Computed values

According to the learned potential PET-MAD, at its own relaxed structure and not DFT's, TaW2C (space group I4/mmm) has a V_atom (MLIP) of 13.96 Å³ per atom, a formation energy predicted by a machine-learning potential of -0.234 eV atom⁻¹ and an energy relative to competing phases (MLIP) of 107 meV atom⁻¹.
According to the learned potential PET-MAD, at its own relaxed structure and not DFT's, trigonal CaZnAlGeP (space group P3m1) has a V_atom (MLIP) of 20.33 Å³ per atom, a formation energy predicted by a machine-learning potential of -0.661 eV atom⁻¹ and an energy relative to competing phases (MLIP) of 16 meV atom⁻¹.